Calculated properties

At the r2SCAN level, the LaOsGe3 (213) surface (space group I4mm) shows a surface formation energy of 1.32 J m⁻².
At the r2SCAN level, the (100) surface of VIrBe4 (space group F-43m) shows a surface formation energy of 2.85 J m⁻².